First-principles data

LaYGeI₂, two-dimensional crystal, +1.5% biaxial strain in its plane by r2SCAN (remark: doubtful) => IP 5.10 eV
HgGeTe2, sheet, +2.4% biaxial strain in its plane by HSE06 (remark: doubtful) => IP 5.42 eV
AsSbSTe₂, two-dimensional crystal by HSE06@PBE (remark: doubtful) => IP 5.95 eV
BiInSe₃, two-dimensional crystal, +3.6% uniaxial strain in its plane, at right angles to a shortest lattice vector, other dimensions held by LDA => IP 6.08 eV
Hf2TiS3Se3, sheet, +3% biaxial strain in its plane by SCAN (remark: doubtful) => IP 6.25 eV
AgBiPCl, two-dimensional crystal, -1% biaxial strain in its plane by HSEsol (remark: doubtful) => IP 4.45 eV
SiSe2, sheet by r2SCAN => IP 5.98 eV
MoSe2, sheet by PBEsol => IP 5.37 eV
InSe, sheet by rSCAN => IP 6.29 eV
In₅GaSe₆, two-dimensional crystal, +1.5% biaxial strain in its plane by PBE0@PBE => IP 6.60 eV
TiPt2S2Se4, sheet by LDA (remark: doubtful) => IP 5.80 eV
BN, sheet, -2.4% uniaxial strain along a shortest lattice vector by r2SCAN => IP 5.99 eV
Bi₂As₄Se₆Te₃, two-dimensional crystal by PBE => IP 5.54 eV
BiSbTe₃, two-dimensional crystal by PBE => IP 5.19 eV
boron monoarsenide, two-dimensional crystal by HSE06 => IP 5.18 eV
ordered InTe₀.₅Se₀.₅, two-dimensional crystal by PBEsol (remark: doubtful) => IP 5.59 eV